First-principles data

Y2MoTe3O12 (space group Pnma) | r²SCAN+D4 | ΔHf: -2.2 eV atom⁻¹
otavite (cadmium carbonate) | DFT (r2SCAN) | ΔHf: -1.5 eV atom⁻¹ [experiment: formation enthalpy -750.6 kJ/mol (otavite, 298 K)]
LiMgAlF6 (space group P312) | DFT (r2SCAN) | ΔHf: -3.7 eV atom⁻¹
BaHfSe3 (space group P63/mmc) | DFT-PBE | ΔHf: -1.6 eV atom⁻¹
scheelite-type CaMoO4 (space group I41/a) | DFT (r2SCAN) | ΔHf: -2.8 eV atom⁻¹ [experiment: formation enthalpy -1546 kJ/mol (tetragonal, 298 K)]
ErLuCl6 (space group Amm2) | r²SCAN+rVV10 | ΔHf: -2.6 eV atom⁻¹
Hf4CS (space group P63/mmc) | DFT (r2SCAN) | ΔHf: -0.9 eV atom⁻¹
VCr2C2 (space group Cmcm) | DFT (r2SCAN) | ΔHf: -0.2 eV atom⁻¹
scandium trifluoride (space group Pnma) | r²SCAN+rVV10 | ΔHf: -4.3 eV atom⁻¹ [experiment: ScF3 (Pm-3m): formation enthalpy -1648 kJ/mol (298 K)]
La2MgO4 (space group I4/mmm) | DFT (r2SCAN) | ΔHf: -3.4 eV atom⁻¹
NiRh2Sb3Te3 (space group P21/c) | DFT (r2SCAN) | ΔHf: -0.4 eV atom⁻¹
MgScW3N6 (space group P-31m) | DFT (r2SCAN) | ΔHf: -1.1 eV atom⁻¹
Ti3GaC2 MAX phase | DFT (r2SCAN) | ΔHf: -0.9 eV atom⁻¹
WMoB2 (space group I41md) | DFT (r2SCAN) | ΔHf: -0.5 eV atom⁻¹
AgAuSc2O4 (space group R-3m) | hybrid DFT (HSE06) | ΔHf: -2.4 eV atom⁻¹
Sr2ScGaO5 (space group Ima2) | DFT (r2SCAN) | ΔHf: -3.1 eV atom⁻¹